Computed values

| Compound | Space group | System | Theory | Result |
|---|---|---|---|---|
| SnCdSe2 | P-4m2, tetragonal | - | PBEsol | lowest optical phonon at the zone centre (negative if imaginary) -43.16 cm⁻¹ |
| In6NP4As | P3m1, trigonal | - | r2SCAN | lowest optical phonon at the zone centre (negative if imaginary) 32.35 cm⁻¹ |
| MgCd3S3Se | Cm, monoclinic | - | PET-OMAD-S (machine-learned potential) | shear modulus (Hill average) 15.48 GPa; Young's modulus (Hill average) 42.55 GPa; Poisson's ratio (Hill average) 0.375; longitudinal speed of sound in a polycrystal 4.162 km/s; transverse speed of sound in a polycrystal 1.863 km/s; elastic Debye temperature 214.0 K |
| TaWTi2C4 | P3m1, trigonal | at the lattice parameters of TaWMo2C4 | r2SCAN | mean distance to the nearest neighbour 2.190 Å; mean distance from the Ti site to its 6 nearest neighbours 2.208 Å |